hydrogenated amorphous SiCN with 39 atomic percent hydrogen (simulated as Si36N22C28H54), one Ne atom, solute at rest in its lowest-energy site in one amorphous cell, centred 2.41 Å from the nearest atom of the solute-free host, minimum solute–host separation r(Ne–H) = 2.54 Å / r2SCAN+rVV10 (remark: the glass is a bond-switching model) / harmonic wavenumber of the guest with the glass held still (highest mode) 80 cm-1 / harmonic wavenumber of the guest with the glass held still (2nd highest mode) 50 cm-1 / harmonic wavenumber of the guest with the glass held still (3rd highest mode) 50 cm-1
Mo–ligand bond cleavage in Mo((CH3)3CN)(N(CH3)2)* yielding Mo(N(CH3)2)* + (CH3)3CN* on Mo(111) / optB88-vdW//rev-vdW-DF2 (remark: this method puts whole depositions too far uphill) / reaction energy (each species adsorbed separately) 0.49 eV
monoclinic HfO2 (space group #14), H-Sc pair (H(i)–Sc(Hf)), total magnetic moment 1 μB for q = -1 and 0 μB for q = -2 / r2SCAN (remark: one charge is never the lowest (negative U); the pair isn't bound at some charges; one vibration describes it poorly; from an extrapolated curve; such barriers missed their lab check, and real ones can be far lower) / Marcus capture barrier (electron capture at charge -1) 0.00 eV
the reaction SiHI* → SiI* + H* on Si-terminated C54-TiSi2(111) / harmonic transition-state theory on optB88-vdW//rev-vdW-DF2 (remark: the same calculation in rev-vdW-DF2 missed its lab check on barriers) / log10 of the forward rate constant in s⁻¹ (200 °C) 7.4 / log10 of the forward rate constant in s⁻¹ (300 °C) 8.4 / log10 of the forward rate constant in s⁻¹ (400 °C) 9.1 / log10 of the backward rate constant in s⁻¹ (300 °C, per site at unit coverages) 9.4
In-Ga-Zn oxide (amorphous, 1:1:2 metal atomic ratio), O atom (bonded to 1 Ga and 2 Zn; 3.25 Å from the defect) at an O vacancy (charge +2; the missing O was bonded to 1 In, 1 Ga and 2 Zn; nearest metals Zn at 1.8 Å, In at 2.3 Å, Zn at 2.5 Å, Zn at 3.0 Å and Ga at 3.1 Å) / HSE06 on r2SCAN geometries (remark: such values missed their lab check; a learned potential made the glass; includes a lasting rearrangement of the glass) / quadrupole coupling C_Q of ¹⁷O 4.65 MHz
CH2CHCHCH* + O* -> CH2CHCHC* + OH* on Ru (10-11) / RPBE//rev-vdW-DF2 / activation barrier from the separately adsorbed reactants 1.06 eV
In-Ga-Zn oxide (amorphous, 2:1:1 metal atomic ratio), Ga atom (bonded to 4 O; 3.84 Å from the defect) at an O vacancy holding two H (charge +2; as one H on metal and a hydroxyl; the missing O was bonded to 1 In, 1 Ga and 1 Zn; nearest metals Ga at 1.8 Å, Zn at 2.1 Å, In at 2.1 Å, Ga at 3.0 Å and Zn at 3.6 Å) / r2SCAN (remark: such values missed their lab check; a learned potential made the glass; includes a lasting rearrangement of the glass; the sign means little, as η is near 1) / quadrupole coupling C_Q of ⁷¹Ga -9.2 MHz / field-gradient asymmetry η 0.96
gas-phase dissociative electron attachment e⁻ + WF5(OtBu) → WF4(OtBu) + F⁻ / PBE0-D3(BJ)//ωB97X-D3(BJ) (remark: not checked against measurements) / thermochemical threshold energy at 0 K 1.79 eV